Calculated properties

Formula	Symmetry	Theory	DOS near EF (about ±0.2 eV) [states/eV per atom]	Electron spin polarization in an energy window around EF [%]	max. atomic spin moment ms [Bohr magnetons]
Co3PtN	Pm-3m	DFT (LDA)	1.057	-68.84	1.473